Calculated properties

* Ba2SrHfTi2O9 (P3m1): PBE Γ-point frequency of the computational cell's topmost phonon branch 779.2 1/cm
* rhombohedral La3 Pd2 (R-3): SevenNet-l3i5 (machine-learned potential) C44 4.53 GPa, Γ-point frequency of the computational cell's topmost phonon branch 102.2 1/cm, Poisson's ratio νH in the Hill approximation 0.460, polycrystalline longitudinal elastic wave velocity vl 2.573 km/s, S-wave velocity of the polycrystalline material 0.702 km/s, elastic-constant Debye temperature TD 78.26 K
* Li4CaMgSi2 (R3m), neutral Mg vacancy, 32-atom cell: r2SCAN electronic density of states near the Fermi level (within about 0.4 eV) 0.245 states/eV per atom
* NaLiH2 (P4/mmm): r2SCAN+D4 incompressibility 29 GPa
* BaSrCl4 (P4/mmm), neutral Ba vacancy, 24-atom cell: PBE+D3 total magnetization of the cell 1.931 Bohr magnetons, maximum site-projected spin moment 0.201 Bohr magnetons
* monoclinic Ge3 N8 Si2 Sn1 (Pm), Va_N⁰ (site 1 of 8), 28-atom simulation cell: PBE calculated widest band gap in the vicinity of the Fermi level 0.687 eV, calculated ε(lowest unoccupied) − ε(highest occupied) 0.000 eV
* TaMoSe4 (P-6m2), Bi substituting for Se (next to 3 Ta), 1 in 16: vdW-DF2 (remark: doubtful: it includes the strain energy of another functional's geometry) substitution energy 2.33 eV
* orthorhombic In1 Ni2 Sb1 (Pmn21), (100) surface, thickness t = 5.8 Å: PBEsol work function Φ 4.60 eV